When Ge at the coincidence interface of Ir(111) with Ti-terminated TiN(111) (one solute atom per 1.02 nm², matched at 16:13 surface cells, rotated by 13.9°, TiN strained by 0.8% and 0.8%) is calculated with DFT (r2SCAN) (remark: this method missed its lab check; an idealized interface, with no sites tried inside the TiN; the conductor would break within itself first), the free-surface minus interface segregation energy per solute atom (Rice-Wang, negative = embrittling), with the solute on the TiN fracture surface is -1.03 eV and the shift in the work of separation per unit interface area due to segregation, for cleavage leaving the solute on TiN is -0.16 J/m^2.

When fluorine hopping between interstitial positions in NbN (niobium nitride) [P-6m2, #187] is calculated with PBEsol on rescaled r2SCAN geometries (remark: not checked against measurements), the 3D migration energy barrier E_m without zero-point correction is 3.96 eV and the energy barrier to diffusion in 3D with zero-point vibrational energy from r2SCAN is 3.92 eV.